Computed values

intermediate in the aqueous cleavage of the Si-H bond of Si(OH)-H on an edge of a ten-atom cage cut from silicon and capped with H, as on a (100) face (a cluster model of silicon) by OH⁻ with N(CH3)4⁺, 3 further explicit waters, etchant at 1 mol/L, its parts already together, associative path; at this point: adduct | B3LYP-D4/C-PCM | Si–H distance to the leaving group 1.500 Å